## Al4Te2SeS (space group R3m)
HSE06+D3(BJ) results
energy of formation: -0.6 eV per atom

## NiCu (space group Pm-3m)
RPA@PBEsol results
remark: doubtful: it includes the strain energy of another functional's geometry
energy of formation: 0.1 eV per atom

## ZnHg₂La (space group Fm-3m)
PET-MAD-S 1.6 (machine-learned potential) results
energy of formation: -0.4 eV per atom

## Sn₂PbBaO₆ (space group Pmm2)
SevenNet-l3i5 (machine-learned potential) results
energy of formation: -1.8 eV per atom

## Al₂Pt₄MnNb (space group P4/mmm)
PET-OMat-S (machine-learned potential) results
remark: not the ground state
energy of formation: -0.7 eV per atom

## WMoZr (space group Imma)
rev-vdW-DF2 results
remark: doubtful: it includes the strain energy of another functional's geometry
energy of formation: -0.1 eV per atom

## Nb4Ni3Ir5 (space group Pm)
GGA-PBEsol results
energy of formation: -0.3 eV per atom

## CO₂ (space group Cc)
SevenNet-l3i5 (machine-learned potential) results
energy of formation: -0.8 eV per atom

## GaFePdHf (space group F-43m)
MACE-MPA-0 (machine-learned potential) results
remark: not the ground state
energy of formation: -0.4 eV per atom

## AlCuAgPt (space group Pmmm)
LDA results
energy of formation: -0.4 eV per atom

## CoAl₇MoW₂ (space group Cm)
r²SCAN results
energy of formation: -0.2 eV per atom

## Cu₄CdS₅ (space group I-4)
GGA-PBEsol results
energy of formation: -0.3 eV per atom

## Sn₅STe₄ (space group R3m)
GGA-PBEsol results
energy of formation: -0.3 eV per atom

## Mg4Zr4CuPd7 (space group Cm)
optPBE-vdW results
remark: doubtful: it includes the strain energy of another functional's geometry
energy of formation: -0.6 eV per atom

## GeH₃BCl₅NSi (space group P2₁/m)
r²SCAN+D3(BJ) results
energy of formation: -0.8 eV per atom

## V₆NO (space group R-3)
r²SCAN results
energy of formation: -0.9 eV per atom